Computed values

| crystal | symmetry | theory | remark | result |
|---|---|---|---|---|
| La2ScGaO6 | P21/c | PBEsol | - | compression modulus 171 GPa |
| ZnMnAs | P4/nmm | SevenNet-l3i5 (machine-learned potential) | - | compression modulus 90 GPa |
| rocksalt hafnium mononitride | - | TPSS | without LO-TO splitting | top zone-centre optical mode 508 1/cm |
| SnSi3O8 | Immm | MS2 | - | CBM effective mass 0.32 m₀ |